Computed values

Calculations on Rh_2 cluster adsorbed on Ru(0001) (most stable 3D or vertical isomer) with r²SCAN+rVV10 yield a minimum Rh-Rh interatomic distance in the cluster of 2.35 Å, a shortest interatomic distance to Ru in the surface of 2.43 Å, a Bader charge transfer from the cluster to the support (positive when the cluster loses electrons) of -0.13 e, a net Hirshfeld spin moment of the cluster of 2.4 μB and an adhesion energy from a single-point free-cluster reference at the supported geometry (positive if bound) of 4.69 eV.
With r²SCAN + transition-state theory with r²SCAN vibrations, we obtain for the Al vacancy on Al/Au-terminated fluorite AuAl2(110) (ideal bulk termination) (remark: this method missed its lab check on pure metals' adatoms; this ideal face wouldn't be stable in equilibrium) a base-10 logarithm of the defect diffusion coefficient (cm²/s) across [-110] at 300 °C of -6.0, a base-10 logarithm of the surface mass-transport coefficient δD in cm³ s⁻¹ across [-110] at 100 °C, stoichiometric material of -25.3, a base-10 logarithm of the surface mass-transport coefficient δD in cm³ s⁻¹ across [-110] at 300 °C, stoichiometric material of -20.1 and a base-10 logarithm of the surface mass-transport coefficient δD in cm³ s⁻¹ across [-110] at 400 °C, stoichiometric material of -18.7.
Calculations on orthorhombic calcium monosilicide (CaSi) (Cmcm, #63) (0.2 at.% Ca-rich) with r²SCAN + transition-state theory with r²SCAN vibrations (remark: this method missed its lab check on diffusion in compounds; a lower path may exist; uses lower magnetic states in which it wasn't relaxed) yield an activation energy for net-transport (non-tracer) diffusion of whole formula units along the b axis at 300 °C of 3.69 eV, a log10 of the mass-transport (not tracer) diffusion coefficient of whole formula units in cm²/s at 100 °C along the b axis of -50.1, a log10 of the mass-transport (not tracer) diffusion coefficient of whole formula units in cm²/s at 300 °C along the b axis of -32.7, a log10 of the mass-transport (not tracer) diffusion coefficient of whole formula units in cm²/s at 400 °C along the b axis of -27.8, an Arrhenius prefactor for net mass transport of formula units along [010], non-tracer diffusivity of 0.6 cm²/s and a ΔV* of the net-transport diffusivity of whole formula units (not tracer), along b of 1.25 atomic volumes.
Calculations on gaseous IrMe(CO)3 (name: tricarbonyl(methyl)iridium) with B2GP-PLYP-D3(BJ)//ωB97X-D3(BJ) (remark: not checked against measurements) yield a VIE of 8.75 eV, an adiabatic ionization potential of 8.66 eV, a vertical electron affinity (VEA) of 1.00 eV, an adiabatic electron affinity Eea of 1.23 eV and an anion VDE of 1.27 eV.
Calculations on the RuAl(110) surface carrying 8.0 adsorbed sulfur atoms per nm², with no adsorbates beforehand (1.00 nm² supercell) with r²SCAN+rVV10 (remark: from a provisional projection; r2SCAN+rVV10's magnetism here may be an artefact) yield a mean S-Ru ICOHP (added S bonded to 1 Al and 2 Ru) of -3.04 eV, a mean S-Ru bond order ICOBI (added S bonded to 1 Al and 2 Ru) of 0.55, a mean S-Al ICOHP (added S bonded to 1 Al and 2 Ru) of -4.66 eV and a mean S-Al bond order ICOBI (added S bonded to 1 Al and 2 Ru) of 0.62.
With ωB97X-D3(BJ), we obtain for gaseous MoH(CH2CHCH2)(SiH3)Cp(CO) a molecular dipole moment of 3.37 D.
With PBEsol on HSE06 geometries, we obtain for the W_In-V_Ga complex in monoclinic indium gallium zinc oxide (InGaZnO4) (P2/m, #10) (Ga and Zn ordered in rows, charge +2, spin 1, on the In site with 6 O at a mean 2.19 Å, about C1 symmetry, nucleus: Zn with 4 O at 1.92 to 2.00 Å, 4.09 Å from the atom with the most spin) (remark: the isotropic part lacks core polarization) an isotropic part of the zinc-67 hyperfine coupling of -11.4 MHz and a Zn-67 anisotropic HFCC A_dip (A∥ = A_iso + 2A_dip) of 3.12 MHz.
With PBE0-D3(BJ)/SMD//B3LYP-D4, we obtain for aqueous Si-Ge scission with HF2⁻ as the etching species (Si(GeH3)2F-GeH3 cluster for SiGe) (3 extra explicit H2O, [etchant] = 1 M, associative pathway) (remark: this method missed its lab check) a ΔG of the reactant complex vs. separated reactants (25 °C) of 29.0 kJ mol⁻¹, a ΔG of the first intermediate (adduct) vs. separated reactants at 25 °C of 27.8 kJ mol⁻¹, a relative Gibbs energy ΔG of INT2 (bond cleaved, incoming group bound to the central atom, 25 °C, separated reactants as zero) of 68.7 kJ mol⁻¹ and a free energy of the product complex with respect to the isolated reactants at 25 °C of -53.6 kJ mol⁻¹.
With transition-state theory with Eckart tunneling on PW6B95-D3(BJ)//ωB97X-D3(BJ), we obtain for the gas-phase abstraction Ni(tmeda)Cl2 + OH → Ni(CH3N(CH3)CH2CHN(CH3)CH3)Cl2 + H2O (tmeda: tetramethylethylenediamine) (remark: not checked against measurements; spin-contaminated) a log10 of the high-pressure-limit rate constant (cm³ molecule⁻¹ s⁻¹) at 100 °C of -15.7, a log10 of the high-pressure-limit rate constant (cm³ molecule⁻¹ s⁻¹) at 200 °C of -15.3, a log10 of the high-pressure-limit rate constant (cm³ molecule⁻¹ s⁻¹) at 300 °C of -15.0 and a log10 of the high-pressure-limit rate constant (cm³ molecule⁻¹ s⁻¹) at 400 °C of -14.8.
With r²SCAN on PBEsol geometries, we obtain for B atoms randomly occupying interstitial sites in hexagonal titanium (Ti) (P63/mmc, #194) (N_defects/N_sites = 3.1/100) an approximate relative contribution of titanium to the PDOS at EF of 100 % and an approximate relative contribution of boron to the PDOS at EF of 0.0 %.
Calculations on tetrakis(dimethylamido)zirconium adsorbed on amorphous SiO2 with 4.1 OH per nm² (1.45 nm² cell) with rev-vdW-DF2//r²SCAN+rVV10 (remark: not checked against measurements; one patch of a glass that a learned potential made; the slab has a lower form) yield an energy of molecular adsorption, with negative values meaning bound of -1.27 eV.
With HSE06 ΔSCF on r²SCAN geometries, we obtain for the V_As-H_i complex in gallium monoarsenide (GaAs) (charge +2, atom: As with 4 Ga at 2.40 to 2.50 Å, 4.0 Å from the defect) (remark: such values missed their lab check; one k-point can split like atoms by about 0.3 eV) a binding-energy shift of the As 3d photoemission peak from its position in the defect-free material of 0.62 eV.
Calculations on the isolated neutral Cl–Mn diatomic system (most stable electronic state found, E = 0 for the dissociated atoms) with scalar-relativistic MP2 (remark: not checked against measurements) yield an interaction energy ΔE_int at 0.2 Å of 8144.3 eV, an interaction energy ΔE_int at 0.25 Å of 5159.9 eV, an interaction energy ΔE_int at 0.3 Å of 3376.8 eV, an interaction energy ΔE_int at 0.35 Å of 2297.5 eV, an interaction energy ΔE_int at 0.4 Å of 1606.9 eV and an interaction energy ΔE_int at 0.45 Å of 1151.8 eV.
Calculations on the reaction CHC(O)O* → CC(O)O* + H* on Ir(211) with harmonic transition-state theory on optB88-vdW//rev-vdW-DF2 (remark: the same calculation in rev-vdW-DF2 missed its lab check on barriers; the saddle has no imaginary mode on a rigid slab; the saddle is mainly another motion than the bond's breaking) yield a decadic logarithm of the forward rate coefficient in s⁻¹ at 200 °C of 4.5, a decadic logarithm of the forward rate coefficient in s⁻¹ at 300 °C of 6.1, a decadic logarithm of the forward rate coefficient in s⁻¹ at 400 °C of 7.1 and a log10 of the reverse reaction rate per site in s⁻¹ at unit coverages and 300 °C of 1.1.
Calculations on gaseous HOI (name: hypoiodous acid) with ωB97M-V//ωB97X-D3(BJ) yield an O 2p contribution to the orbital occupied by the extra electron at the optimized anion geometry of 70 %, an I 5p contribution to the orbital occupied by the extra electron at the optimized anion geometry of 26 % and an RMS orbital radius of the additional electron in the relaxed negative ion of 1.7 Å.
Calculations on an O atom (in O2S; bonded to S, and to Cu of the surface; one of 2 alike) of reacted SO2Cl2 (split into O2S (on Cu) and 2 × Cl (on Cu)) on adsorbate-free Cu (111) facet (coverage 1.14 × 10¹⁴ cm⁻²) with r²SCAN+rVV10 (remark: other products may be lower) yield a d(O–S) of 1.50 Å, a d(O–Cu_surf) of 2.02 Å and a height above the topmost non-hydrogen atom of the adsorbate-free surface of 2.1 Å.